DFT results

Task: estimate the harmonic transition-state theory on optB88-vdW//rev-vdW-DF2 result for the reaction TiCpCl2* + AlH3Cl* → TiHCpCl2* + AlH2Cl* on Al-terminated Al3Ti(110) (remark: the same calculation in rev-vdW-DF2 missed its lab check on barriers; only an estimate, as no saddle converged).
Answer: log10 k_fwd (s⁻¹ per site, unit coverages) at 200 °C 9.8, log10 k_fwd (s⁻¹ per site, unit coverages) at 300 °C 10.4, log10 k_fwd (s⁻¹ per site, unit coverages) at 400 °C 10.8 and log10(k_rev/s⁻¹) at 300 °C, per site at unit coverages 8.7

Task: estimate the scalar-relativistic r²SCAN result for the Rb + Ir system (two neutral atoms in free space) (for the lowest state found, signed by the polarity of the iridium end).
Answer: dipole moment function μ(R) at R = 0.8 Å 0.17 D, dipole moment function μ(R) at R = 0.9 Å -0.62 D, dipole moment function μ(R) at R = 1 Å -0.14 D, dipole moment function μ(R) at R = 1.1 Å 0.37 D, dipole moment function μ(R) at R = 1.2 Å 0.55 D and dipole moment function μ(R) at R = 1.3 Å 0.43 D

Q: What does PBEsol on r²SCAN+rVV10 geometries give for wurtzite GaN with Al replacing Ga at the 180° domain wall on (21-30) (IDB* structure, kink-kink separation 2.5 cells, kink-mediated wall motion using the existing kinks, defect charge state q = 0, areal density 1/(87 Å²) on the wall) (remark: not checked against measurements)?
A: The defect-to-DW binding energy (positive means attraction) is 0.055 eV and the magnitude of the defect energy difference between the two domains is 0.000 eV.

Task: estimate the r2SCAN result for a Ga atom (neighbours O at 1.86, 1.88 and 1.94 Å; nearest metal Zn at 3.17 Å; 1.72 Å from the defect) with the most spin in its sphere at an O vacancy (charge +1; the missing O was bonded to 2 Ga and 2 Zn; nearest metals Ga at 1.7 Å, Zn at 2.4 Å, Zn at 2.7 Å, Ga at 2.9 Å and Zn at 3.3 Å) in amorphous gallium zinc oxide with an atomic Ga:Zn ratio of 1:2 (remark: a learned potential made the glass; it may ionize in a larger cell; this form is never the stable one in HSE06).
Answer: atomic s spin population ρs in the PAW sphere 0.181 electrons, p spin population ρp inside the atom's PAW sphere 0.119 electrons and d-projected spin population within the atomic PAW sphere -0.003 electrons

Q: What does PBEsol give for a Co atom occupying an Al lattice site (Co(Al)) in L12 Al3Sc (remark: not checked against measurements)?
A: The minimum principal component of the elastic dipole tensor (positive = expansive) is -5.1 eV, the median of the three elastic dipole tensor eigenvalues (positive when the crystal tends to expand) is -3.2 eV and the largest eigenvalue of the defect force-dipole tensor (positive when the defect expands the lattice) is -3.2 eV.

Q: What does ωB97M-V/SMD//B3LYP-D4 give for hydrolytic Si–O bond scission in water for the SiH(OSiH3)2–OSiH3 cluster model of hydrogen silsesquioxane (HSQ) (3 additional explicit water molecules, pure water, associative mechanism) (remark: this method missed its lab check)?
A: The electronic part (gas phase) of the Gibbs activation barrier at 25 °C is 24.1 kJ mol⁻¹, the contribution of implicit solvation to the free energy of activation at 25 °C is -4.7 kJ mol⁻¹, the ΔZPE term of the free-energy barrier ΔG‡ at 25 °C is 12.5 kJ mol⁻¹, the thermal enthalpy contribution to ΔG‡ at 25 °C is -5.8 kJ mol⁻¹ and the contribution of the entropy of activation to ΔG‡ at 25 °C (−TΔS‡) is 59.9 kJ mol⁻¹.

Q: What does ωB97M(2) with measured sublimation enthalpies and rev-vdW-DF2's formation energy of the solid give for the reaction 3 MoO2Br2(g) + 5 Si2Cl6(g) + 15 H2(g) → Mo3Si(s) + 3 SiBr2(g) + 6 SiO(g) + 30 HCl(g) (remark: the same calculation in ωB97M-V missed its lab check)?
A: The reaction enthalpy ΔH at T = 298 K is 28.61 eV.

Q: What does rev-vdW-DF2 with HSE06 band edges give for a C interstitial defect (C(i)) in cubic AlSb (chemical potentials referenced to the elemental phases) (remark: a lower state may be missing; not checked against measurements)?
A: The ΔHf (EF = E_VBM + Eg/2) is 3.89 eV and the most stable charge state with the Fermi level at midgap is -1 e.

Q: What does B2GP-PLYP-D3(BJ)//ωB97X-D3(BJ) give for the gas-phase dissociative electron attachment e⁻ + BMe2(NH2) → BMe(NH2)⁻ + CH3 (remark: not checked against measurements)?
A: The thermodynamic threshold energy at 0 K is 4.41 eV.

Q: What does HSE06 give for a F interstitial defect (F(i)) in zinc-blende GaP (F-43m) (charge state -1)?
A: The F–Ga distance to the 4 nearest Ga neighbors is 2.26 Å, the k_stretch(F–Ga) for the 4 nearest Ga atoms is -0.5 eV/Å², the F–P distance to the 6 nearest P neighbors is 2.81 Å and the k_stretch(F–P) for the 6 nearest P atoms is 2.2 eV/Å².

Q: What does PBEsol give for La-doped, O-deficient tetragonal ZrO2 (P42/nmc) with La on 12.5% of cation sites and compensating vacancies on 3.12% of O sites (unstressed, disorder represented by a single Zr28La4O62 quasirandom cell) (remark: not checked against measurements)?
A: The orientationally averaged ε∞ is 5.46.

Q: What does RPBE give for 5-atom palladium cluster on the (100) surface of copper (prior to any reaction with the substrate) (remark: the same calculation in r2SCAN+rVV10 missed its lab check; a larger cell may hold a lower, longer shape; rests on an intact structure that is metastable against reacting with the surface)?
A: The energy of the heaped or upright form less the flat-lying form is 0.66 eV.

Task: estimate the r²SCAN+rVV10 result for the band of the Ge-Si stretch of SiH bonded to two Cl and Ge (mixed with the motion of the slab's own bonds; one mode per cell) at the reacting site after the step SiH2Cl2(g) → SiHCl2* + H* (at the two atoms of one dimer (bare Si and bare Ge)) on clean 2×1-reconstructed Si(001) surface (supercell cross-section 2.4 nm²) (remark: the product may have lower forms).
Answer: bond length averaged over the stretching bonds 2.358 Å, Cartesian interatomic force constant along the bond 9.2 eV/Å² and relative contribution of the named vibration to the band 53 %

Q: What does r2SCAN give for a Ga atom (bonded to 5 O at 1.91 to 2.19 Å) in underdense amorphous InGaZnO4 of density 5.53 g/cm³ (quenched, defect-free, sample ID 2) (remark: such values missed their lab check; a learned potential made the glass)?
A: The ⁷¹Ga C_Q is 9.6 MHz and the quadrupolar asymmetry parameter ηQ is 0.74.

Q: What does rev-vdW-DF2 give for CH2OH on CO/Rh(111) at a precoverage of 6.0 CO/nm² (cell cross-section 1.01 nm^2)?
A: The shortest adsorbate-to-substrate C–Rh bond distance is 2.09 Å, the shortest adsorbate-to-substrate O–Rh bond distance is 2.20 Å, the internal C-H bond length of the adsorbate is 1.10 Å, the internal C-O bond length of the adsorbate is 1.45 Å and the internal O-H bond length of the adsorbate is 0.99 Å.

Q: What does PBEsol give for substitutional C on the O site in the TiN(001)/m-HfO2(010)/TiN(001) metal–insulator–metal stack (interface 1, 2.2 Å from the electrode's outermost plane, site bonded to 3 Hf and 1 Ti, 9.4×10¹³ /cm²) (remark: one site in one model; includes another atom's leaving its site; includes a wider rearrangement of the stack; not checked against measurements)?
A: The ΔE_form (Fermi level of the electrode, bulk graphite and O2 molecule references) is 4.85 eV.

Task: estimate the B2GP-PLYP-D3(BJ)//ωB97X-D3(BJ) result for gaseous CrOBr3⁺ (singlet, cation of: tribromooxochromium) (remark: a ground state's spin is unsure).
Answer: relative electronic energy of the triplet (singlet = 0) 3.29 eV

Task: estimate the RPBE//rev-vdW-DF2 result for the reaction SiBrI2* → SiI2* + Br* on Si/Ti-terminated C54-TiSi2(131) (axes a < b < c) (remark: not checked against measurements).
Answer: reaction energy for separately adsorbed reactants and products -0.55 eV

Task: estimate the B2GP-PLYP-D3(BJ)//ωB97X-D3(BJ) result for the gas-phase dissociative electron attachment e⁻ + Si2H5(NiPr2) → SiH3SiH2N(CH(CH3)2)CHCH3 + CH3⁻ (parent molecule: (diisopropylamino)disilane) (remark: not checked against measurements).
Answer: thermodynamic threshold energy at 0 K 3.34 eV

Task: estimate the scalar-relativistic Hartree-Fock result for an isolated pair of neutral Ru atoms (lowest electronic state found, relative to the separate atoms) (remark: not checked against measurements).
Answer: interaction energy ΔE_int at 0.3 Å 11357.5 eV, interaction energy ΔE_int at 0.35 Å 7811.5 eV, interaction energy ΔE_int at 0.4 Å 5405.0 eV, interaction energy ΔE_int at 0.45 Å 3817.0 eV, interaction energy ΔE_int at 0.5 Å 2788.7 eV and interaction energy ΔE_int at 0.6 Å 1589.6 eV

Task: estimate the RPBE//r²SCAN+rVV10 result for the reaction Pb (adatom) + Si (top layer) → Pb (top layer) + Si (adatom) (an adatom's exchange into the top layer) on clean silicon (001) 2×1 surface under an equibiaxial in-plane strain of −1.5% (periodic surface cell, 2.29 nm²) (remark: not checked against measurements; a higher saddle may lie on the way; a structure isn't fully relaxed).
Answer: ΔE‡ 1.33 eV and energy barrier of the reverse step 0.90 eV

Task: estimate the r2SCAN result for the interface between fcc Rh(111) and CsCl-type RhAl(110) (layers bottom-up, 10:5 surface cells, max. strain 2.4%, close-packed directions parallel) (remark: an idealized interface).
Answer: net Bader charge of the lower Rh normalized to interface area -4.9 e/nm² and areal net Bader charge of the upper RhAl 4.9 e/nm²

Task: estimate the r2SCAN result for O vacancy in the vicinity of the a-InGaZn4O7/a-HfO2 interface (0.1 Å from interface 2 in a-InGaZn4O7, coordinated by 2 Hf and 1 Zn, EF at the a-InGaZn4O7 VBM, chemical potential referenced to O2 molecules) (remark: one site in one model; a lower structure may be missing; not checked against measurements).
Answer: E_f (q = +2) -0.20 eV

Task: estimate the r²SCAN ΔSCF result for an O atom (neighbours Ga at 1.85 Å (which has 4 O), In at 2.06 Å (4 O), In at 2.14 Å (5 O); 2.52 Å from the defect) at an O vacancy (charge 0; the missing O was bonded to 4 In; nearest metals In at 1.8 Å, In at 2.2 Å, In at 2.3 Å, In at 2.5 Å and In at 3.7 Å) in a-InGaZnO (In:Ga:Zn = 5:1:3) (remark: not checked against measurements; a learned potential made the glass).
Answer: O 1s BE shift vs. mean O BE of the defect-free film 0.18 eV

Task: estimate the rev-vdW-DF2 result for an ordered monolayer of the thiol C2H6S (R-SH → RS* + ½ H2, R = ethyl) on bare Ag(111) (remark: this kind of calculation missed its lab check; without the metal adatoms that real thiolates bind).
Answer: grafting density giving the lowest per-molecule energy (of 3.97, 4.63 and 5.56) 4.63 molecules/nm²

Q: What does rev-vdW-DF2 on r²SCAN+rVV10 geometries give for the reaction Si-O + NH3 → Si-NH2 + H-O of one molecule with one Si-O bond in porous organosilicate glass (SiCOH) with two methyl groups to three Si (modelled as Si27C18O45H54) (mean over 3 typical bonds) (remark: the same calculation in r2SCAN+rVV10 missed its lab check on reaction energies; the glass is a bond-switching model)?
A: The overall reaction energy from the free gas molecule and guest-free glass to the product (negative if downhill) is 0.54 eV.

Q: What does ωB97M-V//ωB97X-D3(BJ) give for the gas-phase dissociative electron attachment e⁻ + SiH2Ph → SiHPh⁻ + H (remark: not checked against measurements)?
A: The thermodynamic threshold energy at 0 K is 1.66 eV.

Q: What does HSE06 give for the Si–vacancy complex (Si(Ga)–V(As)) in zinc-blende GaAs (F-43m) (spin magnetic moments of 0 and 1 μB in charge states 0 and -1, respectively) (remark: the same atoms are lower as another defect; one vibration describes it poorly; such values missed their lab check)?
A: The HR factor, q = 0, starting at the q = -1 geometry is 31, the effective phonon energy at charge 0, 0/-1 configuration coordinate is 11 meV, the HR factor, q = -1, starting at the q = 0 geometry is 43, the effective phonon energy at charge -1, 0/-1 configuration coordinate is 12 meV and the emission linewidth at 0 K for hole capture by the -1 charge state is 0.11 eV.

Task: estimate the r2SCAN result for layered hexagonal GaN doped with 12.5 cat% B, held flat (unstressed, disorder represented by a single Ga42B6N48 quasirandom cell) (remark: not checked against measurements).
Answer: a 3.161 Å and unit-cell dimension along the c axis 5.148 Å

Q: What does a collision-limit estimate on CCSD(T)//PBE0-D3(BJ) give for the gas-phase reaction YCl3(SMe2) → YCl3 + Me2S (remark: not checked against measurements)?
A: The log10 k∞ (s⁻¹), upper bound, 200 °C is 4.0, the log10 k∞ (s⁻¹), upper bound, 300 °C is 6.4 and the log10 k∞ (s⁻¹), upper bound, 400 °C is 8.1.

Task: estimate the PBEsol on r²SCAN+rVV10 geometries result for Y dopant on the Hf site at the 180° (100) domain wall in orthorhombic Pca2_1 HfO2 (tetragonal motif maintained across the boundary, polar layers not offset, defect with charge -1 at (0.5, 0, 0.5) in the paraelectric parent cell, 51 Å² of boundary per defect, boundary motion via O ions shifting inside their own cation tetrahedra) (remark: not checked against measurements; depends on the cell's width).
Answer: clean-wall barrier for an equal wall area 0.321 eV

Q: What does HSE06 give for hydrogen interstitial near the interface between monoclinic HfO2(001) and amorphous SiO2 (6.3 Å inside a-SiO2 from interface 1, coordinated by 1 O (q = +1) or 1 Si (q = -1)) (remark: one site in one model; a metastable level; this method missed its lab check; includes rebonding)?
A: The configuration-coordinate difference ΔQ between the +1 and 0 charge states is 4.3 amu^½ Å.